First-principles data

* Zr4N5 [#12]: DFT (PBEsol) (remark: without LO-TO splitting) top optical phonon 711 cm⁻¹
* SrYSb [#139], (100) slab, 9.5 Å thick: DFT (r2SCAN) calculated band gap 0.0 eV
* C15 ScIr2 [Fd-3m], neutral Ir vacancy, 24-atom cell: WC density of states within about 0.4 eV of the Fermi level 0.814 states/eV per atom
* AuF2 [#64], Zn_Au, sublattice concentration 1/8: PBEsol+D3(BJ) density of states within about 0.4 eV of the Fermi level 0.370 states/eV per atom
* TiRuTaVO8 [#44]: MACE-MPA-0 (machine-learned potential) bulk modulus 183 GPa
* NbIrCuAl [#216], (110) slab, 8.7 Å thick: LAK work function 4.5 eV
* Hf4Co7Ge6 [#229], La_Hf, sublattice concentration 1/8: optB88-vdW density of states within about 0.4 eV of the Fermi level 0.517 states/eV per atom
* Sr3ZnN [#166], Mg_Zn, sublattice concentration 1/7: PET-OMat-S (machine-learned potential) substitution energy 0.2 eV
* Zr2TiNbN4 [#99]: hybrid DFT (HSE06) (remark: doubtful: it includes the strain energy of another functional's geometry) energy of formation -1.6 eV per atom
* Ca2Mg2Cu [R-3m], (11-20) surface, 7.8 Å film: HISS work function 3.3 eV
* filled skutterudite YFe4P12: r2SCAN+rVV10 density of states within about 0.4 eV of the Fermi level 0.512 states/eV per atom
* HfTi2GeO8 [#25]: DD-r2SCANH calculated widest gap near the Fermi level 4.131 eV, calculated gap between filled and empty levels 4.131 eV